First-principles data

Calculations on orthorhombic Ba2YTaF12 [C222] (-1% strain applied along the [010] axis) with PET-OMat-S (machine-learned potential) yield an energy relative to the unstrained cell of 0.186 meV/atom and a uniaxial stress, positive in tension of -0.382 GPa.
Calculations on MnTe [Cmcm] (-3% uniaxial strain along [010]) with MACE-MPA-0 (machine-learned potential) (remark: doubtful: it relaxed to a cell whose proportions differ from the given one's by over 8%) yield an energy relative to the unstrained cell of 3.139 meV/atom and a uniaxial stress, positive in tension of -1.399 GPa.
With GGA-PBEsol, we obtain for HfTi3O8 [Cm] (+2.4% biaxial strain in the (001) plane) (remark: doubtful) an energy relative to the unstrained cell of 12.40 meV/atom.
With WC, we obtain for antifluorite Li2S [Fm-3m] (+1% equibiaxial strain in (001)) an energy relative to the unstrained cell of 0.898 meV/atom and a mean in-plane stress, positive in tension of 0.901 GPa.
With PET-MAD-S 1.6 (machine-learned potential), we obtain for rhombohedral Be2Zn3S4Se [R3m] (+1.6% strain applied along the [11-20] axis) an energy relative to the unstrained cell of 1.515 meV/atom and a uniaxial stress, positive in tension of 1.668 GPa.
Calculations on monoclinic HfZr3Se8 [C2/m] (+1.2% strain applied along the [100] axis) with r2SCAN meta-GGA yield an energy relative to the unstrained cell of 0.660 meV/atom and a uniaxial stress, positive in tension of 0.697 GPa.
With SevenNet-l3i5 (machine-learned potential), we obtain for monoclinic MnNi3O4 [P2/m] (-1% equibiaxial strain in (001)) an energy relative to the unstrained cell of 2.096 meV/atom and a mean in-plane stress, positive in tension of -3.456 GPa.
Calculations on orthorhombic Fe3C [Pnma] (+1.5% equibiaxial strain in (100)) with MACE-MPA-0 (machine-learned potential) yield an energy relative to the unstrained cell of 4.912 meV/atom and a mean in-plane stress, positive in tension of 5.564 GPa.
With CHGNet 0.3.0 (machine-learned potential), we obtain for Mo2N [I41/amd] (-1% uniaxial strain along [001]) an energy relative to the unstrained cell of 0.081 meV/atom and a uniaxial stress, positive in tension of -0.333 GPa.
Calculations on trigonal Sc2TaNbN4 [P3m1] (+2.4% biaxial strain parallel to (11-20), zero out-of-plane strain) with GGA-PBE (remark: doubtful) yield an energy relative to the unstrained cell of 23.32 meV/atom.
Calculations on rhombohedral MgZnHfSnO6 [R3] (ε = +2.4% along [0001], all other strain components zero) with GGA-PBEsol yield an energy relative to the unstrained cell of 4.747 meV/atom and a uniaxial stress, positive in tension of 5.911 GPa.
With PET-OMat-S (machine-learned potential), we obtain for HfZrO4 [Pc] (+1% biaxial strain in the (010) plane) an energy relative to the unstrained cell of 3.054 meV/atom and a mean in-plane stress, positive in tension of 4.290 GPa.
Calculations on Hf3Zr3O2 [C2] (-1% biaxial strain in the (001) plane) with SevenNet-l3i5 (machine-learned potential) yield an energy relative to the unstrained cell of 2.075 meV/atom and a mean in-plane stress, positive in tension of -1.872 GPa.
Calculations on rhombohedral MgZnO2 [R-3m] (+1.5% biaxial strain parallel to (0001), zero out-of-plane strain) with PET-OMat-S (machine-learned potential) yield an energy relative to the unstrained cell of 5.149 meV/atom and a mean in-plane stress, positive in tension of 5.408 GPa.
With PET-OMAD-S (machine-learned potential), we obtain for orthorhombic TiW [Cmmm] (+3% equibiaxial strain in (010)) an energy relative to the unstrained cell of 15.87 meV/atom and a mean in-plane stress, positive in tension of 5.142 GPa.
Calculations on Ga3AlP4 [Amm2] (+2% biaxial strain in the (001) plane) with GFN1-xTB (tight binding) yield an energy relative to the unstrained cell of 5.492 meV/atom and a mean in-plane stress, positive in tension of 1.948 GPa.